Simulation summary

Ru(0001)-(2×2)-O surface (0.25 ML, hcp sites), reaction SiMe3(NMe2) → SiMe3* + NMe2* (dissociative adsorption), 1.01 nm² cell / r2SCAN+rVV10 / Bader net atomic charge on the reacting Ru atom, transition state 0.37 e / Bader net atomic charge on the reacting Si atom, transition state 2.99 e / Bader net atomic charge on the reacting N atom, transition state -1.11 e